Simulation summary

MgCdZnPbS4 (space group I-4) | hybrid DFT (HSE06) | calculated direct band gap: 3.161 eV
CsRb2Ag3As2 (space group R-3m), biaxial ε∥ = -1.5%, (0001) plane | LAK | electron effective mass: 0.33 m_e